Calculated properties

According to rev-vdW-DF2, CH3* on CO-precovered Ru(0001), 5.9 CO nm⁻² (1.02 nm² cell) (remark: this method missed its lab check on clean surfaces) has an adsorption energy, with more negative values meaning stronger binding of -2.48 eV and an adsorption energy penalty vs. the clean surface (positive = weaker binding) of 0.00 eV.

According to optB88-vdW//rev-vdW-DF2, N2 on the methylcyclopentadienyl-modified Ir(111) slab (initial MeCp surface density 1.9 per nm²) (1.61 nm² cell) (remark: the same calculation in rev-vdW-DF2 missed its lab check on clean surfaces) has an adsorption energy, with more negative values meaning stronger binding of -0.57 eV.